{"compound": "Ag5F6", "space_group": "C2/m", "system": "neutral Ag vacancy (site 2 of 3), 33-atom cell", "method": "HSE06", "N(E) within ~0.4 eV of E_F [states/eV per atom]": 0.283}
{"compound": "NiSiO₃", "space_group": "C2/c", "system": "V_Ni (q = 0) (4-fold site), 40-atom host supercell", "method": "HSE06", "mean outward NN displacement Δr around the defect [angstrom]": 0.202, "maximum displacement of a host atom from its unrelaxed position [angstrom]": 0.344}
{"compound": "PdNiY₂As₂", "space_group": "Pmc2₁", "method": "SevenNet-l3i5 (machine-learned potential)", "ΔE_f [eV atom⁻¹]": -1.1}
{"compound": "Mg2NiSi", "space_group": "P63/mmc", "system": "(10-10) surface, 10.6 Å film", "method": "GGA-PBEsol", "surface energy [J m-2]": 1.5}
{"compound": "AuMgKSe₂", "space_group": "P2/c", "method": "vdW-DF2", "calculated largest energy gap near the Fermi level [eV]": 2.163, "calculated E_LUMO − E_HOMO [eV]": 2.163}
{"compound": "AlZnY₂", "space_group": "P4/mmm", "method": "r2SCAN+SOC", "N(E) within ~0.4 eV of E_F [states/eV per atom]": 0.562}
{"compound": "Zn3Se2Te", "space_group": "I-4m2", "method": "r²SCAN", "ΔE_f [eV atom⁻¹]": -0.7}
{"compound": "ordered Hf₀.₇₅Zr₀.₂₅S₂", "space_group": "R3̄m", "system": "atomically thin sheet, 2L", "method": "rMGGAC", "CBM depth below vacuum [eV]": 5.2}
{"compound": "BiAuSr", "space_group": "P6̄m2", "method": "GGA-PBEsol", "ΔE_f [eV atom⁻¹]": -0.7}
{"compound": "FeSb2O6", "space_group": "P42/mnm", "system": "(100) surface, 9.4 Å film", "method": "GGA-PBEsol", "remark": "doubtful: the result may have an error that comes from the set-up or the analysis", "highest spin moment of any atom [μ_B]": 3.531}
{"compound": "PdPtGe", "space_group": "I-4m2", "system": "(100) surface, 4.0 Å film", "method": "r²SCAN", "average nearest-neighbour interatomic distance [angstrom]": 2.454, "film thickness (nucleus to nucleus) [angstrom]": 2.115, "minimum nearest-neighbour distance [angstrom]": 2.435}
{"compound": "C₃NH₅Br", "space_group": "P1̄", "method": "rVV10", "remark": "doubtful", "direction-averaged hole mass m_h (harmonic mean) [m0]": 3.729}
{"compound": "In₃Zn₂", "space_group": "P6₃/mmc", "system": "In_Zn (q = 0), 30-atom simulation cell, Zn-rich chemical potentials", "method": "SevenNet-0 (machine-learned potential)", "formation enthalpy [eV]": 0.0}
{"compound": "Pt₃V₂", "space_group": "I4/mmm", "method": "MACE-MPA-0 (machine-learned potential)", "G_Hill [GPa]": 88.92, "Hill Young's modulus E_H [GPa]": 236.8, "C11 [GPa]": 396.6, "C12 [GPa]": 132.6, "C13 [GPa]": 168.5, "C33 [GPa]": 380.1}
{"compound": "Bi₄AuPd₂", "space_group": "R3̄m", "system": "Pd_Au (q = 0), 28-atom host supercell", "method": "HSE06", "N(E) within ~0.4 eV of E_F [states/eV per atom]": 0.370}
{"compound": "Fe3Al", "space_group": "I4/mmm", "system": "(100) surface, 10.0 Å film", "method": "HISS", "highest spin moment of any atom [μ_B]": 3.154}
{"compound": "CrCuCoS₄", "space_group": "P222", "method": "rVV10", "ΔE_f [eV atom⁻¹]": -0.5}
{"compound": "Zr2Ti2C3", "space_group": "C2/m", "system": "(001) surface, 15.8 Å film", "method": "PET-OMat-S (machine-learned potential)", "surface energy [J m-2]": 1.7}
{"compound": "Sn₃CdSe₄", "space_group": "R3̄m", "system": "Se_Sn (q = 0) (site 2 of 2), 32-atom host supercell", "method": "r²SCAN", "calculated E_LUMO − E_HOMO [eV]": 0.095}
{"compound": "Ir4Rh4Ni", "system": "(110) film, about 11 Å thick (on the ordered crystal's own axes)", "method": "r²SCAN", "work function φ [eV]": 5.2}
{"compound": "BaSi₂", "space_group": "P6/mmm", "system": "(101̄1) face, 17.3 Å slab", "method": "MACE-MPA-0 (machine-learned potential)", "surface energy [J m-2]": 0.4}
{"compound": "Ga₅NPAs₃", "space_group": "Imm2", "system": "(010) face, 7.6 Å slab", "method": "GGA-PBEsol", "ionisation energy [eV]": 4.8}
{"compound": "Ga₅InSe₅S", "space_group": "Cm", "system": "V_Ga (q = 0) (site 2 of 5), 36-atom supercell, elemental reference states", "method": "PET-OMAD-S+D3(BJ) (machine-learned potential)", "formation enthalpy [eV]": 2.8}
{"compound": "MgSn₂O₃", "space_group": "Pmn2₁", "method": "r²SCAN", "volume [Å3/atom]": 19}
{"compound": "HfSb2", "space_group": "Pnnm", "system": "(010) surface, 18.7 Å film", "method": "r2SCAN+SOC", "remark": "doubtful: it includes the strain energy of another functional's geometry", "surface energy [J m-2]": 0.8}
{"compound": "InTlF₃", "space_group": "C2/m", "system": "(010) face, 8.7 Å slab", "method": "LDA", "remark": "doubtful: it includes the strain energy of another functional's geometry", "surface energy [J m-2]": 0.4}
{"compound": "CoZr₃Ge₂", "space_group": "Pnma", "method": "GGA-PBEsol", "N(E) within ~0.4 eV of E_F [states/eV per atom]": 0.729, "G_Hill [GPa]": 68.91, "Hill Young's modulus E_H [GPa]": 177.2, "ν_VRH": 0.286, "longitudinal acoustic velocity (polycrystalline average) [km/s]": 5.565, "transverse wave speed c_T in a polycrystalline solid [km/s]": 3.049}
{"compound": "ScRbS₂", "space_group": "R3̄m", "method": "GGA-PBEsol", "ΔE_f [eV atom⁻¹]": -1.8}
{"compound": "Sn₃La₅Cl", "space_group": "P6₃/mcm", "system": "Se_Cl, site fraction 1/4", "method": "r²SCAN", "N(E) within ~0.4 eV of E_F [states/eV per atom]": 0.725}
{"compound": "Na2WO4", "space_group": "I41/amd", "system": "Nb substituting for W, 1 in 4", "method": "LDA", "remark": "doubtful: it includes the strain energy of another functional's geometry", "substitution energy E_sub [eV]": 1.7}
{"compound": "Zr₃S₃Se₂Te", "space_group": "P3m1", "system": "Sc_Zr (next to 6 S), site fraction 1/12", "method": "r2SCAN+D3(BJ)", "unit-cell parameter a [angstrom]": 3.751, "unit-cell edge length c [angstrom]": 18.13, "doped-site bond distance d_avg, averaged over the 6 nearest neighbours [angstrom]": 2.591, "ΔV/V (per-atom volumes) [%]": -1.492}
{"compound": "Cu₂BaO₂", "space_group": "I4₁/amd", "system": "Zr_Cu, site fraction 1/12", "method": "PET-OMat-S (machine-learned potential)", "substitution energy E_sub [eV]": 0.0}